| Compound | System | Method | Remark | Average length of the bonds undergoing the stretching vibration [Å] | Interatomic force constant along the bond axis, from the Cartesian Hessian [eV/Å²] |
|---|---|---|---|---|---|
| (101)-oriented alpha-cristobalite SiO2 with 4.9 Q3 Si-OH surface sites per nm² | band of the O-H stretch of OH bonded to Si (the higher in wavenumber of 2 such; one mode per cell) at the reacting site before the step La-O-H* + HfCl4 → La-O-HfCl3* + HCl (earlier: LaCp3 binds at O-H and loses Cp as CpH, then H2O replaces the grafted group's Cp with OH, releasing CpH (twice)), in-plane cell area of 1.6 nm² | r²SCAN+rVV10 | other bonds also changed, which the equation doesn't show | 0.960 | 50.4 |